Simulation summary

Within B3LYP-D4/C-PCM, the second intermediate formed as aqueous H2O2 oxidizes the Ge-Sn bond of GeF3-SnH3 (cluster model of GeSn) (3 further explicit waters, etchant at 1 mol/L, multistep oxidation; at this point: with the bond broken and nothing in its place) is found to have an internuclear distance of the scissile Ge–Sn bond to the leaving group of 5.698 Å.